According to RPBE//r2SCAN+rVV10, the removal of one surface atom as H2O(g) on (10-10)-oriented wurtzite ZnO with 3.0 HCl/nm² adsorbed on a previously adsorbate-free surface (simulation cell with a 1.34 nm² cross-section parallel to the surface) (remark: not checked against measurements; an upper bound) has a ΔE_removal at the most favorable site found, with any ligands drawn from the surface of 2.22 eV.
According to HSE06 on r2SCAN geometries, an O atom (bonded to 4 In; 3.13 Å from the defect) at an O vacancy (charge +2; the missing O was bonded to 2 In, 1 Ga and 1 Zn; nearest metals Zn at 2.3 Å, In at 2.5 Å, In at 2.7 Å, Ga at 2.9 Å and In at 3.1 Å) in amorphous In-Ga-Zn-O (In:Ga:Zn = 3:1:1) (remark: such values missed their lab check; a learned potential made the glass) has a ¹⁷O NMR quadrupolar coupling parameter C_Q of 2.20 MHz.
According to PBEsol ΔSCF on r2SCAN+rVV10 geometries, an Al atom (in C4H10AlO; bonded to O and C, and to 2 O of the surface) of the adsorbed product of the step O-H* + AlMe2(OiPr) → O-AlMe(OiPr)* + CH4 on hydroxylated monoclinic HfO2(-111), with 2.3 terminal OH, 2.3 bridging OH and 2.3 H2O per nm² (coverage 0.76 per nm²) (remark: its lab check passed, but had no case like this; its calibration, in a metal, may not carry over; the product may have lower forms) has a BE(Al 2p3/2) relative to E_vac of the surface prior to adsorption (single-line experimental calibration) of 78.66 eV.
According to HSE06 ΔSCF, a Ge atom (bonded to 3 Si at 2.42 to 2.59 Å and 1 Ge at 2.43 Å; 3.6 Å from the defect's centre; 6.5 Å into the Si0.75Ge0.25 from the other interface) at a Si vacancy (charge -1; spin moment 1 μB; 8.9 Å into the Si0.75Ge0.25 from the interface) in a stack of SiO2/Si0.75Ge0.25(001) strained to Si (remark: atoms' shifts narrowly missed their lab check; one small model of the interface; the alloy is an ordered stand-in; the mean of any spin-split line) has an E_B(Ge 2p) − ⟨E_B⟩(Ge 2p inside defect-free Si0.75Ge0.25) of -0.49 eV.
At the ωB97X-D3(BJ) level, the reactant complex of the gas-phase ligand exchange TaH(CH3)2Cl2 + BH3 → TaH2(CH3)Cl2 + BH2CH3 (singlet) shows an entropy relative to the separated reactants at 298 K and 1 bar of -169.1 J/(mol K), an internuclear distance R(Ta–B) of the additional bond between the two reactant fragments of 2.26 Å, an order of the additional tantalum-boron bond between the two reacting species from Mayer analysis of 0.67, an internuclear distance R(Ta–H) of the additional bond between the two reactant fragments of 2.13 Å, an order of the additional tantalum-hydrogen bond between the two reacting species from Mayer analysis of 0.26 and an internuclear distance R(H–B) of the additional bond between the two reactant fragments of 1.26 Å.
At the r²SCAN level, interstitial H near the a-La2O3/a-SiO2 interface (a-La2O3 side, 5.5 Å from interface 1, nearest neighbors 1 La and 1 O (q = +2), 4 La (q = -1)) (remark: one site in one model; includes a wider rearrangement of the stack; not converged with the cell's size; its depth differs with its charge; the same calculation in HSE06 missed its lab check) shows a (+1/-1) charge transition level above the VBM of amorphous La2O3 of 2.54 eV.
At the r²SCAN level, Al on Si's site next to interstitial Fe in diamond cubic Si (space group Fd-3m) (charge +1, Cs symmetry, atom: the defect's Al, with 4 Si and 1 Fe as neighbours) shows a single-atom spring constant k_max along the stiffest direction with all other atoms clamped of 16.9 eV/Å², a second-largest eigenvalue of the single-atom Hessian (all other atoms frozen) of 8.23 eV/Å² and an on-site force constant along the softest direction (all other atoms fixed) of 7.00 eV/Å².
According to rev-vdW-DF2//r2SCAN+rVV10, CoCp2 adsorbed on chlorinated rutile TiO2(110), with 2.6 terminal Cl and 2.6 bridging Cl per nm² (coverage 0.87 per nm², intact) (remark: not checked against measurements; a self-trapped state could be lower; the gap nearly closes, so it's sensitive to the cell and method; depends on the slab's thickness) has an energy of adsorption, negative when adsorption is favorable of -2.16 eV.
According to G0W0@ωB97X-D3(BJ)//ωB97X-D3(BJ), gaseous Hf(GeH3)(NMe2)3 (name: tris(dimethylamido)(germyl)hafnium) (remark: not checked against measurements) has an ionization energy of occupied level 13, counted from the highest, degenerate levels grouped of 20.0 eV, an ionization energy of occupied level 14, counted from the highest, degenerate levels grouped of 23.0 eV and an ionization energy of occupied level 15, counted from the highest, degenerate levels grouped of 27.2 eV.
At the LAK on r2SCAN geometries level, a Ga atom (bonded to 4 O; 2.71 Å from the defect) at an O vacancy (charge +2; the missing O was bonded to 2 In and 2 Zn; nearest metals Zn at 2.2 Å, Zn at 2.2 Å, Ga at 2.7 Å, In at 2.8 Å and In at 2.9 Å) in amorphous In-Ga-Zn-O (In:Ga:Zn = 1:1:4) (remark: such values missed their lab check; a learned potential made the glass) shows a ⁷¹Ga quadrupole coupling C_Q (eQV_zz/h) of 13.8 MHz.
At the PBE0-D3(BJ) level, the gas-phase reaction Rh2Cl2(PF3)4 → Rh2Cl2(PF3)3 + PF3 (remark: not checked against measurements) shows a ΔS at 298 K and 1 bar of 198 J/(mol K).
According to PBEsol on HSE06 geometries, a W substitutional on Ga in monoclinic gallium oxide (charge +1, spin 1, on the Ga site with 6 O at a mean 2.00 Å, about C1 symmetry, nucleus: W with 6 O at 1.95 to 2.11 Å, part of the defect and with the most spin) (remark: transition-metal guests' couplings missed their lab check; much of the isotropic part may be the PAW potential's error; the PAW potential made test molecules' isotropic parts too large; the orbital term is left out, and may be large; the isotropic part lacks core polarization) has an A_iso(¹⁸³W) of -82.8 MHz.
At the r²SCAN level, vacancy-trapped carbon in Zr (zirconium) (space group P63/mmc, No. 194) (C adjacent to 6 Zr) (remark: not checked against measurements; a site further from the vacancy may bind it more) shows an interstitial C–vacancy binding energy without zero-point correction (positive = attractive) of -0.06 eV and an interstitial C–vacancy binding energy including zero-point energy (positive = attractive) of -0.06 eV.
According to GGA-PBEsol, layered hexagonal AlN co-doped with 8.33 cat% Li and 8.33 cat% V, held flat (fully relaxed, single Al40Li4V4N48 SQS) (remark: not checked against measurements) has a lattice constant a of 3.307 Å and a c-axis lattice constant of 4.167 Å.
According to r2SCAN+rVV10, the reaction SiMe3(NMe2) → SiMe3* + NMe2* (dissociative adsorption) on Ir(111) surface, no adsorbates or surface termination groups (cell cross-section 1.02 nm² parallel to the surface) (remark: not checked against measurements) has a reaction energy relative to the separated reactants, product at the best site found of -1.83 eV.
At the HSE level, an O vacancy near the nitrided SiO2/Si(001) interface (distance to interface 1 = 1.1 Å, in a-SiO2, Si coordination number 2) (remark: one site in one model) shows a total spin moment in charge state 0 of 0.00 μB and a shortest Si-Si distance across the vacancy in charge state 0 of 2.48 Å.